ThCr2Si2-type LaCo2P2 by PBE (remark: doubtful: it includes the strain energy of another functional's geometry) => formation energy -1.0 eV per atom
Fe4Ta4Si7 (I4/mmm) by PBE => formation energy -0.6 eV per atom
FeTe (ferrous telluride) (P63/mmc) by LAK => formation energy 0.2 eV per atom
CdMgS2 (P-6m2) by rev-vdW-DF2 => formation energy -0.9 eV per atom
HfTi2Mo3N6 (P3m1) by PBE (remark: doubtful: it includes the strain energy of another functional's geometry) => formation energy -0.9 eV per atom
La3Co2 (R-3) by SCAN (remark: doubtful: it includes the strain energy of another functional's geometry) => formation energy 0.0 eV per atom
Ta2WMoP4 (Pmm2) by SCAN (remark: doubtful: it includes the strain energy of another functional's geometry) => formation energy -0.7 eV per atom
ReMoO6 (P4/mmm) by RPBE (remark: doubtful: it includes the strain energy of another functional's geometry) => formation energy -1.6 eV per atom